First-principles data

cubic Co (Fm3̄m), freestanding 0.49-nm-thick (110)-oriented thin film, 4 ML, T = 300 K, I ∥ [001]; r2SCAN on rescaled PBEsol geometries (remark: not checked against measurements); G_ball/W (ΔE_F = -0.2 eV): 8.05 G₀/nm; G_ball/W (ΔE_F = -0.1 eV): 8.45 G₀/nm; G_ball/W (ΔE_F = +0.1 eV): 8.24 G₀/nm; G_ball/W (ΔE_F = +0.2 eV): 8.87 G₀/nm